Calculated properties

According to vdW-DF2, HgPb2ICl3 (Cm) has a formation energy of -1.2 eV/atom.
According to r2SCAN, orthorhombic MgRuZn (Imma, orthorhombic) has a formation energy of -0.1 eV/atom.
At the PBEsol level, Al2S2Se (I41md) shows a volume per atom of 24 Å³ per atom.
At the HSE06 level, β-ZrSi (Cmcm) (-1.2% uniaxial strain along [010]) (remark: doubtful) shows an average Fermi velocity of 5.577 10⁵ m/s.